Computed values

Q: What does r2SCAN+rVV10 give for In2As2TeSSe4 [P3m1] (2 + 2 superlattice)?
A: The ΔEf is -0.33 eV per atom.